CaAuBi (space group F-43m) by r2SCAN+rVV10 -> average atomic basin volume of calcium from Bader analysis 14.3 Å³, average atomic basin volume of gold from Bader analysis 30.0 Å³, average atomic basin volume of bismuth from Bader analysis 36.6 Å³
ordered Mg<sub>1.5</sub>Zn<sub>0.5</sub>Pt (space group Pnma) by r2SCAN -> average atomic basin volume of magnesium from Bader analysis 6.1 Å³, average atomic basin volume of platinum from Bader analysis 33.6 Å³, average atomic basin volume of zinc from Bader analysis 15.3 Å³
Ba<sub>5</sub>Ga<sub>2</sub>Al<sub>3</sub>Pb (space group P-6m2) by r2SCAN -> average atomic basin volume of barium from Bader analysis 30.6 Å³, average atomic basin volume of gallium from Bader analysis 34.8 Å³, average atomic basin volume of aluminum from Bader analysis 22.5 Å³, average atomic basin volume of lead from Bader analysis 59.7 Å³
ordered Hf<sub>0.5</sub>Ti<sub>0.5</sub>Si (space group Pmn2<sub>1</sub>) by r2SCAN -> average atomic basin volume of hafnium from Bader analysis 14.4 Å³, average atomic basin volume of titanium from Bader analysis 10.8 Å³, average atomic basin volume of silicon from Bader analysis 19.1 Å³
C<sub>14</sub>H<sub>16</sub>CdCl<sub>4</sub>N<sub>2</sub> (space group P2<sub>1</sub>/c) by r2SCAN+rVV10 -> average atomic basin volume of nitrogen from Bader analysis 13.2 Å³, average atomic basin volume of hydrogen from Bader analysis 5.1 Å³, average atomic basin volume of cadmium from Bader analysis 15.5 Å³, average atomic basin volume of carbon from Bader analysis 11.3 Å³, average atomic basin volume of chlorine from Bader analysis 30.8 Å³
Y2NiAu (space group P21/m) by r2SCAN -> average atomic basin volume of yttrium from Bader analysis 16.5 Å³, average atomic basin volume of nickel from Bader analysis 24.1 Å³, average atomic basin volume of gold from Bader analysis 30.9 Å³
BaZnSe2 (space group Pmc21) by r2SCAN+rVV10 -> average atomic basin volume of barium from Bader analysis 27.1 Å³, average atomic basin volume of zinc from Bader analysis 16.3 Å³, average atomic basin volume of selenium from Bader analysis 35.8 Å³
Ca<sub>2</sub>Pt<sub>3</sub>CuSb<sub>4</sub> (space group P-4m2) by r2SCAN -> average atomic basin volume of calcium from Bader analysis 15.0 Å³, average atomic basin volume of platinum from Bader analysis 26.8 Å³, average atomic basin volume of copper from Bader analysis 16.1 Å³, average atomic basin volume of antimony from Bader analysis 24.4 Å³